| crystal | symmetry | system | functional | remark | result |
|---|---|---|---|---|---|
| copper dialuminide (CuAl₂) | I4/mcm | iridium on the copper site, chemical-potential range limited by precipitation of the pure elements or by vacancies forming spontaneously, without other compounds as competing phases | RPBE on r²SCAN geometries | not checked against measurements | solution energy (Cu-rich, Ir from bulk Ir) -1.55 eV; solution energy (Al-rich, Ir from bulk Ir) -2.01 eV |
| alpha-Al2O3 | R-3c | C on O's site, charge +3, spin 1/2, about C1 symmetry, nucleus: Al with 5 O at 1.85 to 1.97 Å and 1 C at 2.18 Å, 2.18 Å from the atom with the most spin | PBEsol on HSE06 geometries | - | quadrupole coupling eQVzz/h of ²⁷Al 5.03 MHz; net spin on the atom (in its Voronoi cell) 0.032 electrons |
| Hf₀.₅Zr₀.₅O₂:Ti (Pca2₁, Ti on 6.25% of cation sites) | - | coherently strained (001) film, 0% biaxial, disorder represented by one Hf₁₅Zr₁₅Ti₂O₆₄ quasirandom cell, single ferroelectric domain, 1-axis long, 3-axis parallel to the fluorite-referenced polarization | r²SCAN+rVV10 | not checked against measurements | piezoelectric constant d33,f of a clamped film (along its normal) -4.77 pm/V |
| CH₃F adsorbed on the Al/Ni-terminated NiAl(110) surface | - | - | detailed balance with unit sticking on rev-vdW-DF2 | this method missed its lab check on binding energies | log10 of the desorption rate constant in s⁻¹ (200 °C) 12.4; log10 of the desorption rate constant in s⁻¹ (300 °C) 12.6; log10 of the desorption rate constant in s⁻¹ (400 °C) 12.8 |
| zinc-blende Si₀.₅Ge₀.₅ | F-43m | zirconium on the silicon site, chemically ordered alloy, most stable configuration at every charge state | DD-r²SCAN | not checked against measurements | relaxation volume (charge 0) 8.2 Å³; slope of the formation energy with tensile biaxial strain in the (001) plane (charge 0) -57 meV/%; slope of the formation energy with tensile strain under uniaxial stress along [110] (charge 0, minimum over orientations) -86 meV/%; slope of the formation energy with tensile strain under uniaxial stress along [110] (charge 0, maximum over orientations) 30 meV/% |
| near-interface H-decorated C_Si defect in the polar-face SiO₂/4H-SiC stack | - | in the 4H-SiC, 0.8 Å away from interface 1 with SiO₂, Si face (0001) | r²SCAN | one site in one model; includes a wider rearrangement of the stack; its depth differs with its charge; the passivant doesn't stay bonded at the defect; not checked against measurements | binding energy (positive if bound) relative to a free H atom (charge +1 before and after) 3.68 eV |
| clean Si(100)-p(2×2) with buckled dimers | - | C atom (in C8H24N4Ta; bonded to 3 H and N; one of 8 alike) of reacted Ta(NMe2)5 (split into C6H18N3Ta (on Si) and 2 × C2H6N (on Si)), at a coverage of 0.85/nm² | r²SCAN ΔSCF on r²SCAN+rVV10 geometries | not checked against measurements; other products may be lower | core-level C 1s binding-energy shift (relative to C bonded to 3 H and N in gaseous Ta(NMe2)5) 0.72 eV; initial-state part of the C 1s shift (relative to C bonded to 3 H and N in gaseous Ta(NMe2)5) 2.25 eV; final-state (screening) part of the C 1s shift (relative to C bonded to 3 H and N in gaseous Ta(NMe2)5) -1.53 eV |
| gaseous AuBr3⁺ | - | rearranged, cation of: gold tribromide | ωB97M-V//ωB97X-D3(BJ) | - | ground-state spin multiplicity 2 |
| CoSi2 | Fm-3m | W migration by the vacancy mechanism, on Co's site, paired with a vacancy of Co, rich limits set by the pure elements or spontaneous vacancies, ignoring other compounds | optB86b-vdW on r²SCAN geometries | the same calculation in r2SCAN missed its lab check; an upper bound; a lower path may be missing; diffusion in real samples may be far faster | activation energy of diffusion with equilibrium vacancies (Co-rich) 3.60 eV; activation energy of diffusion with equilibrium vacancies (Si-rich) 2.26 eV |
| gaseous B(NMe2) | - | name: (dimethylamido)boron | binary-encounter-Bethe (BEB) theory on Hartree-Fock orbitals with an ωB97M-V threshold | not checked against measurements | total electron-impact ionization cross section at 70 eV 9.38 Å²; total electron-impact ionization cross section at 100 eV 9.11 Å²; total electron-impact ionization cross section at 200 eV 7.20 Å²; total electron-impact ionization cross section at 500 eV 4.21 Å²; total electron-impact ionization cross section at 1000 eV 2.55 Å² |
| dissociation of adsorbed CCHCH₂CHCCH₂CH₂CHO into adsorbed CCHCH₂CCCH₂CH₂CHO and H on Ru(0001) | - | - | harmonic transition-state theory on RPBE//rev-vdW-DF2 | - | log10 of the forward rate constant in s⁻¹ (200 °C) 13.0; log10 of the forward rate constant in s⁻¹ (300 °C) 13.1; log10 of the forward rate constant in s⁻¹ (400 °C) 13.1; log10 of the backward rate constant in s⁻¹ (300 °C, per site at unit coverages) 6.2 |
| amorphous SiCN:H with a hydrogen content of 39 at.% (simulation cell Si₃₆N₂₂C₂₈H₅₄) | - | reaction Si-C + H2 → Si-H + H-C of one molecule with one Si-C bond, at one 1.89 Å bond picked as typical, with the attacked Si bonded to 1 N and 3 C, and the leaving C to 4 Si at angles of 89°, 104° and 132° to the bond, in the product | r²SCAN+rVV10 | the glass is a bond-switching model | Bader charge of the attacked Si 2.69 e; Bader charge of the leaving C -2.19 e; Bader charge of the molecule's attacking H -0.68 e; Bader charge of the transferred H 0.04 e |
| the reaction Al(CH3CH(CH2)CH3)I* → AlI* + CH3CH(CH2)CH3* on Al/Sc-terminated Al3Sc(111) | - | - | harmonic transition-state theory on optB88-vdW//rev-vdW-DF2 | the same calculation in rev-vdW-DF2 missed its lab check on barriers | log10 of the forward rate constant in s⁻¹ (200 °C) -0.3; log10 of the forward rate constant in s⁻¹ (300 °C) 1.9; log10 of the forward rate constant in s⁻¹ (400 °C) 3.5; log10 of the backward rate constant in s⁻¹ (300 °C, per site at unit coverages) 6.5 |
| N on O's site in amorphous In-Ga oxide (In:Ga = 2:1) | - | at an O site originally bonded to Ga at 1.90 Å, In at 2.14 Å, In at 2.20 Å, In at 2.43 Å | HISS | a learned potential made the glass; not checked against measurements, and a related check on crystals missed; a single hole may be bound too weakly; one site in one model | transition level below conduction band (+1/0) 1.05 eV; transition level below conduction band (0/-1) 1.06 eV; transition level above valence band (+1/0) 2.35 eV; transition level above valence band (0/-1) 2.34 eV |
| interstitial H near the interface of amorphous SiO2 on amorphous InGaZnO4 (model 2) | - | 3.1 Å into the amorphous InGaZnO4 from interface 1, bonded to 1 O at charge +1, bonded to 1 Zn at charge -1 | r²SCAN | one site in one model; one charge is only metastable; its depth differs with its charge; the same calculation in HSE06 missed its lab check | transition level above valence band of amorphous InGaZnO4 (+1/-1) 2.57 eV |
| wurtzite AlN with Y on 8.33% of the cation sites | - | (0001) film at +3% biaxial strain, one quasi-random Al44Y4N48 cell | r²SCAN | the same calculation in r2SCAN+rVV10 missed its lab check | electromechanical coupling kt² 16.7 % |
| the reaction Ti(CH3CH(CH3)O)2(NH3)* → Ti(CH3CH(CH3)O)(NH3)* + CH3CH(CH3)O* on N/Ti-terminated TiN(100) | - | - | r²SCAN+rVV10//rev-vdW-DF2 | this method puts whole depositions too far uphill | reaction energy (each species adsorbed separately) 1.49 eV |
| pair of neutral Tc and Ru atoms in vacuum | - | lowest electronic state found, relative to the separated-atom limit | scalar-relativistic LDA | not checked against measurements | interaction energy (0.7 Å apart) 905.6 eV; interaction energy (0.8 Å apart) 525.1 eV; interaction energy (0.9 Å apart) 303.4 eV; interaction energy (1 Å apart) 177.1 eV; interaction energy (1.1 Å apart) 103.2 eV; interaction energy (1.2 Å apart) 58.66 eV |
| antipolar o-ZrO₂ (Pbca) with Si substituted at 6.25% of the cation sites | - | on a (111) polar-phase template at -1% epitaxial strain, in its own energetically favored orientation, one Zr₃₀Si₂O₆₄ quasirandom configuration | PBEsol | not checked against measurements | energy relative to the polar Pca21 film 14.5 meV per formula unit |
| amorphous InGaZnO4 of low density (5.53 g/cm³) | - | In atom (bonded to 5 O; 2.63 Å from the defect) at interstitial H (charge +1; as a hydroxyl; nearest metals Zn at 2.5 Å, In at 2.6 Å, In at 2.6 Å, In at 2.7 Å and Ga at 2.9 Å) | r²SCAN | such values missed their lab check, which had only other elements; a learned potential made the glass | quadrupole coupling C_Q of ¹¹⁵In 343 MHz; field-gradient asymmetry η 0.60 |
| an extra Rh atom in organosilicate glass (SiCOH) with one methyl group to each Si | - | mean over cells' lowest sites | DD-PBE0 on r²SCAN geometries | not checked against measurements; the glass is a bond-switching model | transition level above valence band (0/-1) 7.07 eV |
| B interstitial in a-Ta₃₆Si₁₄N₅₀ | - | atom relaxed after insertion at the largest voids, unweighted mean over sites | RPBE on r²SCAN geometries | the same calculation in r2SCAN missed its lab check; a learned potential made the glass; the glass settled further at some sites; single hops understate the barrier to diffusion | barrier of the easiest single hop 1.36 eV; solution energy at the easiest hop's saddle (against bulk B) 1.40 eV |
| gaseous MoI4 | - | - | ωB97M(2)//PBE0-D3(BJ) | - | energy of the broken-symmetry singlet relative to the triplet 27.2 kJ/mol |
| gas-phase reaction BF3(NH2Me) → BF3 + MeNH2 | - | - | a collision-limit estimate on PBE0-D3(BJ) | not checked against measurements | log10 of an upper bound on the high-pressure rate constant in s⁻¹ (200 °C) 6.3; log10 of an upper bound on the high-pressure rate constant in s⁻¹ (300 °C) 8.4; log10 of an upper bound on the high-pressure rate constant in s⁻¹ (400 °C) 9.8 |